At the PBEsol at r²SCAN's lattice level, the H–Y complex (H_i–Y_Ge) in α-quartz GeO2 (charge state 0, C1 symmetry) shows a bond length H-O (at the defect, 72-site cell, one k-point) of 1.009 Å and a distance H···O (to the nearest acceptor that the defect's H faces, 72-site cell, one k-point) of 1.812 Å.